First-principles data

When Ta5Ti2Ru7 (space group P4/mmm) (+1.5% biaxial strain in the (001) plane) is calculated with PBEsol, the εzz (z normal to the (001) plane) is -2.046 %.